We ran PBEsol on HSE06 geometries on Mn substituting for Hf in baddeleyite-type HfO2 (charge -2, spin 5/2, about C1 symmetry, nucleus: Hf with 7 O at 1.96 to 2.28 Å, 3.83 Å from the atom with the most spin) (remark: hardly checked against measurements for such a metal; the isotropic part lacks core polarization) and found that its Hf-177 isotropic HFCC is 3.07 MHz and its ¹⁷⁷Hf anisotropic hyperfine parameter b (A∥ = a + 2b) is 0.15 MHz.
When La substituting for Hf in monoclinic HfZrO4 (Pc) (polar orthorhombic phase, Hf and Zr in alternate (001) planes, charge +2, spin 3/2, about C1 symmetry, nucleus: Hf with 7 O at 2.01 to 2.20 Å, 2.19 Å from the atom with the most spin) is calculated with r²SCAN on HSE06 geometries (remark: a lower, rearranged state exists; the defect's images may have set the spin's place; the isotropic part lacks core polarization), the Hf-177 isotropic HFCC is -10.1 MHz and the ¹⁷⁷Hf anisotropic hyperfine parameter b (A∥ = a + 2b) is -0.23 MHz.